We ran r2SCAN+DMFT at 600 K with a fixed double counting, paramagnetic on VC7S2 [P3] (double counting: fixed, bands: r2scan, kelvin: 600) and found that its gap in the paramagnetic DMFT spectral function is 0.0 eV, its m*/m_DFT from DMFT is 1.47, its Sommerfeld coefficient γ per formula unit from DMFT is 13.8 mJ/(mol K²), its max. long-lived local moment mz (DMFT, PM phase) is 0.51 Bohr magnetons and its largest DMFT instantaneous on-site magnetic moment (z component) is 1.80 Bohr magnetons.

When the (01-18) surface of Ag2TaSbO6 [R-3] is calculated with DFT (r2SCAN), the VBM depth below vacuum is 6.5 eV.